First-principles data

According to r²SCAN, cubic Sm₄Ru₇Ge₆ [Im3̄m] has a formation energy of -0.61 eV per atom.
At the r²SCAN+rVV10 level, tetragonal Ba₃₈LaMoBi₁₆O₁₆ [I4/mmm] shows a formation energy of -1.88 eV per atom.
At the HSE level, monoclinic ordered PbZr₀.₈Ti₀.₂O₃ [Cm] shows a formation energy of -2.50 eV per atom.
According to r²SCAN, cubic KBaZrNbO₆ [F4̄3m] has a formation energy of -3.20 eV per atom.